With r²SCAN, we obtain for an O atom (bonded to 1 In and 2 Ga; 3.09 Å from the defect) at an O vacancy holding one H (charge -1; as H on metal; the missing O was bonded to 2 In and 1 Ga; nearest metals Ga at 1.9 Å, In at 2.0 Å, In at 2.2 Å, Zn at 3.3 Å and Zn at 3.4 Å) in a-InGaZnO4 at a low density of 4.75 g/cm³ (remark: not checked against measurements; a learned potential made the glass; the structure isn't a minimum in HSE06; metals trap two of the electrons, and in HSE06 such forms are almost never as stable as charge +1; without the cell's charged background, about 0.2 eV higher per unit of positive charge; with the core hole its sign may differ) an initial-state O 1s core-level binding energy shift relative to the O average in the defect-free film of 0.01 eV and an O 1s binding energy shift without final-state effects, relative to the same atom in the absence of the defect of 0.20 eV.